r2SCAN+rVV10 predicts that Rb<sub>2</sub>MnCrS<sub>4</sub> [Fddd] has a calculated E<sub>gap</sub> of 0.74 eV.
r2SCAN meta-GGA predicts that MgAgAu14 [P4/mmm] has a mean atomic volume of 17.4 Å³/atom.